First-principles data

According to r²SCAN, TaNb2Mo8 (C2/m) ((001) in-plane biaxial strain of +2%, no out-of-plane cell relaxation) has a mean density of states in a window of roughly ±0.4 eV centred on EF of 0.510 states/eV per atom and a mean in-plane stress σ∥ (positive = tensile) of 10.00 GPa. At the r²SCAN level, InSb (Pmna) (-1.5% uniaxial strain along [001]) shows a mean density of states in a window of roughly ±0.4 eV centred on EF of 0.497 states/eV per atom and a tension-positive uniaxial stress of -0.970 GPa. According to AM05, Nb3TiSi2Sn2 (P-3m1) (P-3m1 configuration, 5% heteroatomic pairs) has a mean density of states in a window of roughly ±0.4 eV centred on EF of 0.509 states/eV per atom. At the BEEF-vdW level, PtSn4 (P3121) shows a mean density of states in a window of roughly ±0.4 eV centred on EF of 0.424 states/eV per atom. According to LDA, CrAu2 (I4/mmm) has a mean density of states in a window of roughly ±0.4 eV centred on EF of 0.739 states/eV per atom, a largest on-site spin moment of 3.252 Bohr magnetons, a magneto-crystalline anisotropy energy per atom (positive values indicate an easy axis) of -0.019 meV atom⁻¹, a K_MCA (> 0 for an easy axis) of -0.192 MJ/m³ and a M_orb for the most magnetic atomic species of -0.045 Bohr magnetons. According to optPBE-vdW, NbWCo10 (P312) has a mean density of states in a window of roughly ±0.4 eV centred on EF of 1.356 states/eV per atom, an electron spin polarization in an energy window around EF of -34.42 % and a largest on-site spin moment of 1.116 Bohr magnetons. At the LDA level, Ge3Sc2Se3Te3 (R3m) (external pressure of 1 GPa) shows a mean density of states in a window of roughly ±0.4 eV centred on EF of 0.238 states/eV per atom. At the optPBE-vdW level, Lu6TaO12 (R-3) shows a mean density of states in a window of roughly ±0.4 eV centred on EF of 0.501 states/eV per atom.